According to DFT (PBEsol), LaCuO (space group P4/nmm, #129) (on the lattice of LaAuO) has a lowest zone-center optical phonon frequency (negative if imaginary) of -60.92 1/cm. At the DFT (PBEsol) level, AlPN2 (space group P-4m2, #115) shows a lowest zone-center optical phonon frequency (negative if imaginary) of -225.3 1/cm. According to MACE-MPA-0 (machine-learned potential), Sc2NbZn (space group P4/mmm) has a V/N of 20 Å³ per atom. At the LAK level, Be2Zn3Se5 (space group R3m, #160) (remark: doubtful: it includes the strain energy of another functional's geometry) shows a ΔEf of -0.8 eV per atom. According to rSCAN, GeSi3 (space group Pmm2, #25) has a V/N of 21 Å³ per atom. According to r2SCAN+D3(BJ), K2AlGaS4 (space group C2) has an electron effective mass m* of 0.37 m0. According to r2SCAN meta-GGA, MgHg2Se3 (space group P63mc) (on the lattice of MgCd2Se3) has an avg. NN distance rNN of 2.617 Å and an average nearest-neighbor distance at the 4-coordinate Hg site of 2.656 Å. At the PET-OMat-S (machine-learned potential) level, SrCaPt2Zn (space group Imm2, #44) shows a V/N of 23 Å³ per atom.